LiCu3O4 (space group Pm-3n) (compare: mixture) was studied in LDA against the same mixture, where its formation energy with respect to competing phases (LDA) equals 3 meV per atom.
LiCaRhCl₆ (space group P3̄1c, trigonal) (compare: mixture) was studied in LDA against the same mixture, where its formation energy with respect to competing phases (LDA) equals 40 meV per atom.
Within LDA against the same mixture, NaCuS (space group P4/nmm, tetragonal) (compare: mixture) is found to have a formation energy with respect to competing phases (LDA) of 27 meV per atom.
Ta₃WC₃ (space group R3m, rhombohedral) (compare: mixture) was studied in LDA against the same mixture, where its formation energy with respect to competing phases (LDA) equals 23 meV per atom.
Ba₃Y₂UO₉ (space group P6₃/mmc, hexagonal) (compare: mixture) was studied in LDA against the same mixture, where its formation energy with respect to competing phases (LDA) equals 69 meV per atom.
Within LDA against the same mixture, GeF2 (space group P212121) (compare: mixture) is found to have a formation energy with respect to competing phases (LDA) of -2 meV per atom.
Na₁₃Ca₂U₂P₃ (space group R3̄m, rhombohedral) (compare: mixture) was studied in LDA against the same mixture, where its formation energy with respect to competing phases (LDA) equals 58 meV per atom.
Within LDA against the same mixture, pyrophyllite dehydroxylate (Al₂Si₄O₁₁) (compare: mixture) is found to have a formation energy with respect to competing phases (LDA) of 52 meV per atom.